Computed values

Task: estimate the HSE06 result for neutral In on the Au site (next to 1 Au, 1 In and 6 Sn) in Au2InSn3 (P-6m2, hexagonal) (36-atom cell, from the pure elements) (remark: doubtful: it includes the strain energy of another functional's geometry).
Answer: defect formation enthalpy ΔHf 0.46 eV

Task: estimate the PBEsol result for Pd5V (100) (Cmmm, orthorhombic) (5.8 Å film).
Answer: specific surface energy 2.09 J/m^2

Q: What does HSE06 give for EuCu2Al (C2/m)?
A: The net magnetization is 1.83 μB per atom.

Task: estimate the PBEsol result for PtRh2 (0001) (P-3m1, trigonal) (19.9 Å film).
Answer: D(E) averaged from about 0.2 eV below to about 0.2 eV above EF 1.659 states/eV per atom

Q: What does WC give for tetragonal F4LiLu?
A: The atomic volume is 11.6 Å3/atom.

Q: What does PBEsol give for Al2NbNi (100) (I-4m2, tetragonal) (7.5 Å film)?
A: The specific surface energy is 2.01 J/m^2.

Task: estimate the r2SCAN result for CoCu3 (11-20) (P-6m2, hexagonal) (7.5 Å film).
Answer: net magnetization 0.47 μB per atom

Q: What does PBEsol give for an As-for-Si substitution in IrSiTa (F-43m, cubic) (1 in 16) (remark: doubtful: the moment doesn't fit the electron count, so bands are partly filled on this k-mesh)?
A: The cell spin magnetic moment is 0.510 μB and the maximum spin magnetic moment on a single atom is 0.024 μB.

Task: estimate the r2SCAN+D4 result for a two-dimensional structure of B2O9S2 (C2, monoclinic) (3 layers).
Answer: valence band maximum below the vacuum level 9.93 eV

Q: What does LDA give for a Si-for-O substitution in rocksalt BaO (12.5% Si)?
A: The cell spin magnetic moment is 2 μB and the maximum spin magnetic moment on a single atom is 0.458 μB.

Task: estimate the HSE06 result for a (11-20) thin film of Cl6CrRbV (about 9 Å thick, with F for the outermost Cl).
Answer: net magnetization 0.67 μB per atom

Q: What does r2SCAN give for the (100) surface of SrScSn (P4/nmm) (4.8 Å film)?
A: The D(E) averaged from about 0.2 eV below to about 0.2 eV above EF is 1.665 states/eV per atom.

Q: What does r2SCAN give for a neutral Ga-on-Fe antisite (next to 4 Ga and 8 Ni) in Fe3Ni4Ga (I4/mmm) (32-atom cell, from the pure elements)?
A: The defect formation enthalpy ΔHf is -0.12 eV.

Q: What does r2SCAN give for the (010) surface of LiAuP2 (C2/m) (4.8 Å film)?
A: The calculated lowest direct bandgap is 1.673 eV.

Q: What does PBEsol give for the (110) surface of Ag3Cu7 (P4mm) (5.8 Å film) (remark: doubtful)?
A: The D(E) averaged from about 0.2 eV below to about 0.2 eV above EF is 0.301 states/eV per atom.

Task: estimate the AM05 result for a Cu-for-Au substitution (3-fold site) in Al2Au4Sr3 (C2/m, monoclinic) (1 in 12).
Answer: D(E) averaged from about 0.4 eV below to about 0.4 eV above EF 0.534 states/eV per atom

Q: What does PBEsol give for an Ag-for-Rh substitution (next to 12 Rh) in Rh5Ru7 (P-6m2, hexagonal) (6.67% Ag)?
A: The D(E) averaged from about 0.4 eV below to about 0.4 eV above EF is 1.039 states/eV per atom.

Task: estimate the PBEsol result for CoNi2Si3V3 (11-20) (P3m1, trigonal) (3.7 Å film).
Answer: workfunction 4.60 eV

Task: estimate the r2SCAN result for AlZr4 (110) (I4/m, tetragonal) (5.0 Å film).
Answer: D(E) averaged from about 0.2 eV below to about 0.2 eV above EF 1.321 states/eV per atom

Q: What does r2SCAN give for BaCaCuO3 (100) (C2/m, monoclinic) (12.4 Å film)?
A: The specific surface energy is 0.61 J/m^2.

Q: What does SCAN+rVV10 give for Ga substituting for B in YNi3AuB (P-31m) (1 in 6)?
A: The D(E) averaged from about 0.4 eV below to about 0.4 eV above EF is 0.453 states/eV per atom.

Task: estimate the PET-OMAD-S (machine-learned potential) result for neutral P on the As site in AsGa3PSb (P-4m2, tetragonal) (24-atom cell, from the pure elements).
Answer: defect formation enthalpy ΔHf -0.10 eV

Q: What does HSE06 give for the neutral Br vacancy in Br3CaK (R-3, rhombohedral) (30-atom cell)?
A: The calculated widest band gap in the vicinity of the Fermi level is 4.022 eV, the calculated highest occupied to lowest unoccupied eigenvalue gap is 0.777 eV, the cell spin magnetic moment is 1 μB and the maximum spin magnetic moment on a single atom is 0.044 μB.

Task: estimate the r2SCAN result for Ag7AuHf2 (Amm2, orthorhombic).
Answer: D(E) averaged from about 0.4 eV below to about 0.4 eV above EF 0.510 states/eV per atom and enthalpy of mixing ΔH_mix from the I4/mmm end members HfAu4 and HfAg4 13.80 meV per atom

Q: What does HSE06 give for Pd2AgTe4 (Fd-3m)?
A: The D(E) averaged from about 0.4 eV below to about 0.4 eV above EF is 0.457 states/eV per atom.

Q: What does LDA give for In2IrMg4Pd (11-20) (P-6m2, hexagonal) (6.9 Å film) (remark: doubtful)?
A: The D(E) averaged from about 0.2 eV below to about 0.2 eV above EF is 0.590 states/eV per atom.

Q: What does PBEsol give for neutral Rh on the Ir site (next to 9 Ir and 3 Rh) in Ir4Rh (R-3m, rhombohedral) (35-atom cell)?
A: The D(E) averaged from about 0.4 eV below to about 0.4 eV above EF is 1.023 states/eV per atom.

Q: What does PBEsol give for a Zr-for-W substitution in AlO4W (Cmmm, orthorhombic) (1 in 4) (remark: doubtful: the cells may differ in a second way, such as a distortion that only some of them made, so their differences needn't come from the stated change)?
A: The D(E) averaged from about 0.4 eV below to about 0.4 eV above EF is 0.017 states/eV per atom.

Q: What does MACE-MPA-0 (machine-learned potential) give for the neutral Se vacancy (site 3 of 5) in Be2Se5Zn3 (R3m, rhombohedral) (40-atom cell, from the pure elements)?
A: The defect formation enthalpy ΔHf is 3.53 eV.

Q: What does PET-OMat-S (machine-learned potential) give for Al3As4B2In3Sb4 (C2, monoclinic)?
A: The bulk modulus K is 58 GPa.

Task: estimate the HISS result for the (100) surface of Cu2SiS3 (Imm2) (10.9 Å film).
Answer: valence band maximum below the vacuum level 6.45 eV

Task: estimate the optB86b-vdW result for Co2GeZn (110) (P4/mmm, tetragonal) (4.0 Å film).
Answer: workfunction 4.78 eV